Calculated properties

At the r2SCAN+rVV10 level, the reaction AlMe3 → AlMe2* + Me* (dissociative adsorption) on bare GaAs(110) surface (1.35 nm² cell) (remark: this method missed its lab check on barriers) shows an energy barrier measured from the adsorbed state of 0.25 eV, a transition-state energy relative to the separated reactants of -0.98 eV and a reverse barrier of 0.33 eV.